Computed values

compound, symmetry, functional, remark, E_f [eV per atom]
LuTeH, "P6̄m2, no. 187", r²SCAN, -, -1.20
Al₃Cu₂CoZrLi₂, "Amm2, no. 38", PBEsol, -, -0.24
Rh4InSe8, F-43m, HSE06, doubtful: it includes the strain energy of another functional's geometry, -0.62
ordered Ba₀.₅Sr₁.₅Zn₄AlSn₃, "Fmm2, no. 42", r²SCAN, -, -0.40